compound & system & functional & remark & E$_t$ − E$_v$ (+1/-1), Si$_{0.75}$Ge$_{0.25}$ [eV] \\
\hline
H_i near the SiO$_2$/Si-strained Si$_{0.75}$Ge$_{0.25}$(110) interface & 4.3 Å into the amorphous SiO2 from interface 1, bonded to 1 Si at charge +1, bonded to 1 Si at charge -1 & TASK & one site in one model; its rebonding leaves an atom further out short of a bond; the same calculation in HSE06 missed its lab check & 0.26 \\